SrMg2Zn3 (Cmmm), spin-orbit: if heavy by isotropic Eliashberg theory in r2SCAN -> r2SCAN superconducting transition temperature from isotropic Eliashberg theory including any spin-orbit correction 0.0 K
Ti3GaO (Cmcm) by isotropic Eliashberg theory in r2SCAN -> r2SCAN superconducting transition temperature from isotropic Eliashberg theory including any spin-orbit correction 2.5 K